First-principles data

RhSi in #62, vacancy-mediated Ag diffusion, on Rh's site, paired with a vacancy of Rh, axes b < a < c; optB86b-vdW on r2SCAN geometries (remark: the same calculation in r2SCAN missed its lab check; an upper bound); activation energy of diffusion at a fixed vacancy concentration 2.65 eV
Ti₂AlN in #194, vacancy-mediated Au diffusion, on Al's site, paired with a vacancy of Al; r2SCAN (remark: this method missed its lab check); activation energy of diffusion at a fixed vacancy concentration 0.74 eV
IrO₂ in #136, vacancy-mediated Ag diffusion, on Ir's site, paired with a vacancy of Ir; PBEsol on r2SCAN geometries (remark: the same calculation in r2SCAN missed its lab check; a structure wasn't relaxed in its final electronic state); activation energy of diffusion at a fixed vacancy concentration 4.50 eV
NbB₂ in #191, vacancy-mediated Ti diffusion, on Nb's site, paired with a vacancy of Nb; r2SCAN (remark: this method missed its lab check; the ideal crystal is unstable in this method); activation energy of diffusion at a fixed vacancy concentration 6.07 eV
TaN in #187, vacancy-mediated Fe diffusion, on N's site, paired with a vacancy of N; r2SCAN (remark: this method missed its lab check; may not be converged with the cell's size; a lower path may be missing); activation energy of diffusion at a fixed vacancy concentration 1.71 eV
Nb4N3 in I4/mmm, Os migration by the vacancy mechanism, on Nb's site, paired with a vacancy of Nb; r2SCAN (remark: this method missed its lab check); activation energy of diffusion at a fixed vacancy concentration 3.06 eV
ZrC in #225, vacancy-mediated Mg diffusion, on Zr's site, paired with a vacancy of Zr; RPBE on r2SCAN geometries (remark: the same calculation in r2SCAN missed its lab check; a lower path may be missing); activation energy of diffusion at a fixed vacancy concentration 3.52 eV
TiSi₂ in #63, vacancy-mediated Cr diffusion, on Ti's site, paired with a vacancy of Ti, axes a < c < b; RPBE on r2SCAN geometries (remark: the same calculation in r2SCAN missed its lab check; an upper bound); activation energy of diffusion at a fixed vacancy concentration 4.29 eV
TiTaN₂ in #141, Si–vacancy pair moving on the N sublattice, an ordered alloy; PBEsol on r2SCAN geometries (remark: the same calculation in r2SCAN missed its lab check); activation energy of diffusion at a fixed vacancy concentration 1.96 eV
NbAl3 in I4/mmm, Ru migration by the vacancy mechanism, starting from Ru on Al's site and a vacancy of Al, whose lowest pair has Ru moved to Nb's site; r2SCAN (remark: this method missed its lab check); activation energy of diffusion at a fixed vacancy concentration 1.09 eV
HfB₂ in #191, vacancy-mediated Zr diffusion, on Hf's site, paired with a vacancy of Hf; r2SCAN (remark: this method missed its lab check; may not be converged with the cell's size); activation energy of diffusion at a fixed vacancy concentration 6.65 eV
RuAl in Pm-3m, Mo migration by the vacancy mechanism, starting from Mo on Ru's site and a vacancy of Ru, whose lowest pair has Mo moved to Al's site; optB86b-vdW on r2SCAN geometries (remark: the same calculation in r2SCAN missed its lab check; an upper bound); activation energy of diffusion at a fixed vacancy concentration 2.12 eV
HfC in #225, vacancy-mediated Rh diffusion, on C's site, paired with a vacancy of C; r2SCAN (remark: this method missed its lab check); activation energy of diffusion at a fixed vacancy concentration 3.01 eV
RhAl in Pm-3m, Sc migration by the vacancy mechanism, on Al's site, paired with a vacancy of Al; PBEsol on r2SCAN geometries (remark: the same calculation in r2SCAN missed its lab check); activation energy of diffusion at a fixed vacancy concentration 2.19 eV
AuAl2 in Fm-3m, Sn migration by the vacancy mechanism, on Al's site, paired with a vacancy of Al; PBEsol on r2SCAN geometries (remark: the same calculation in r2SCAN missed its lab check); activation energy of diffusion at a fixed vacancy concentration 0.63 eV
Ru₂Al₃ in #139, vacancy-mediated Y diffusion, on Al's site, paired with a vacancy of Al; PBEsol on r2SCAN geometries (remark: the same calculation in r2SCAN missed its lab check; an upper bound); activation energy of diffusion at a fixed vacancy concentration 1.26 eV
NbSi₂ in #180, vacancy-mediated Ru diffusion, on Nb's site, paired with a vacancy of Nb; r2SCAN (remark: this method missed its lab check; an upper bound); activation energy of diffusion at a fixed vacancy concentration 4.79 eV
Mo₃Si in #223, vacancy-mediated Y diffusion, on Mo's site, paired with a vacancy of Mo; RPBE on r2SCAN geometries (remark: the same calculation in r2SCAN missed its lab check); activation energy of diffusion at a fixed vacancy concentration 2.47 eV